the reaction SiH* → H* + Si* on Rh(111) precovered with 7.0 SiCl per nm² (1.01 nm² cell) was studied in RPBE//rev-vdW-DF2 (remark: the barrier may be too high, as the path starts above the reactants' lowest state; the layer rearranges into a higher form than its reference, and a lower one may exist; the clean surface's value is doubtful), where its energy of the transition state less that on the clean surface, both relative to the gas equals 0.75 eV. Within RPBE//rev-vdW-DF2, the reaction Ru(tmm)(CO)3* → Ru(CO)3* + tmm* on Ru(0001) precovered with 1.9 tmm per nm² (1.59 nm² cell, tmm: trimethylenemethane) (remark: DFT didn't follow the whole path; the clean surface's value is doubtful; it binds differently on the clean surface) is found to have an energy of the transition state less that on the clean surface, both relative to the gas of 1.83 eV. Within RPBE//rev-vdW-DF2, the reaction Mo(CO)6* + O* → Mo(CO)5* + CO2* on Mo(110) precovered with 9.1 O per nm² (1.75 nm² of surface per periodic cell) (remark: the barrier may be too high, as the path starts above the reactants' lowest state; the saddle has no imaginary mode on a rigid slab; the clean surface's cell may differ in width) is found to have an energy of the transition state less that on the clean surface, both relative to the gas of 3.21 eV. Within optB88-vdW//rev-vdW-DF2, the reaction Ir(MeCp)(chd)* + O* → Ir(cyclo[CH2CHCHCHCHCH])(MeCp)* + OH* on Ir(111) precovered with 5.0 O per nm² (1.61 nm² cell, chd: 1,3-cyclohexadiene) (remark: the same calculation in rev-vdW-DF2 missed its lab check on clean surfaces' barriers; the clean surface's cell may differ in width) is found to have an energy of the transition state less that on the clean surface, both relative to the gas of -0.10 eV. SiH$_{3}$N(CH$_{3}$)$_{2}$(ads) → SiH$_{2}$N(CH$_{3}$)$_{2}$(ads) + H(ads) on MoSi$_{2}$(112) (tetragonal, Si termination, O precoverage 12.1 nm⁻²) (1.24 nm² cell) was studied in rev-vdW-DF2 (remark: this method missed its lab check on clean surfaces' barriers; the layer has a lower arrangement that the search missed; the surface itself rearranges; may include a further rebuilding of the surface; it binds differently on the clean surface), where its energy of the transition state less that on the clean surface, both relative to the gas equals 0.81 eV. Within r2SCAN+rVV10//rev-vdW-DF2, the reaction Cu(hfac)2* → Cu(CF3C(O)CC(CF3)O)(hfac)* + H* on Al-terminated θ-CuAl2(001) precovered with 3.8 CH3 per nm² (1.83 nm² cell, hfac: hexafluoroacetylacetonate) (remark: the same calculation in rev-vdW-DF2 missed its lab check on clean surfaces' barriers; the surface itself rearranges; the search may have missed a lower arrangement of the layer; it binds differently on the clean surface) is found to have an energy of the transition state less that on the clean surface, both relative to the gas of 0.27 eV. Within optB88-vdW//rev-vdW-DF2, the reaction Ni(acac)* → Ni* + acac* on Al/Ni-terminated NiAl(110) precovered with 12.8 Al per nm² (0.94 nm² cell, acac: acetylacetonate) (remark: the same calculation in rev-vdW-DF2 missed its lab check on clean surfaces' barriers; it binds differently on the clean surface) is found to have an energy of the transition state less that on the clean surface, both relative to the gas of -2.21 eV. SiH$_{3}$Cl* dissociation to SiH$_{2}$Cl* + H* over Si-precovered, Si-terminated CoSi$_{2}$(111) (16.1 adatoms/nm²) (1.12 nm² cell) was studied in rev-vdW-DF2 (remark: this method missed its lab check on clean surfaces' barriers; DFT didn't follow the whole path; the clean surface's value is doubtful; it binds differently on the clean surface), where its energy of the transition state less that on the clean surface, both relative to the gas equals 0.27 eV. the reaction RhH(PF3)4* → RhH(PF3)3* + PF3* on Si-terminated MnP-type RhSi(011) (axes b < a < c) precovered with 5.1 I per nm² (1.58 nm² cell) was studied in rev-vdW-DF2 (remark: this method missed its lab check on clean surfaces' barriers; the layer rearranges into a higher form than its reference, and a lower one may exist; the search may have missed a lower arrangement of the layer; the clean surface was searched harder than the layer; it binds differently on the clean surface), where its energy of the transition state less that on the clean surface, both relative to the gas equals 0.79 eV. the transfer of one hydrogen atom from SiH$_{4}$* to the surface, leaving SiH$_{3}$*, on Cl-modified CoSi(100) (Co/Si-terminated, 8.5 preadsorbed Cl/nm²) (1.17 nm² cell) was studied in r2SCAN+rVV10//rev-vdW-DF2 (remark: the same calculation in rev-vdW-DF2 missed its lab check on clean surfaces' barriers; the surface itself rearranges; the energy of spin polarization is rev-vdW-DF2's; the slab's lower magnetic state isn't used; it binds differently on the clean surface; the clean surface's value is doubtful), where its energy of the transition state less that on the clean surface, both relative to the gas equals 1.74 eV. the reaction AlH3(N(CH3)3)* → AlH2(N(CH3)3)* + H* on Al-terminated RuAl(100) precovered with 2.5 acac per nm² (1.61 nm² cell, acac: acetylacetonate) was studied in optB88-vdW//rev-vdW-DF2 (remark: the same calculation in rev-vdW-DF2 missed its lab check on clean surfaces' barriers; the clean surface's cell may differ in width), where its energy of the transition state less that on the clean surface, both relative to the gas equals 0.39 eV.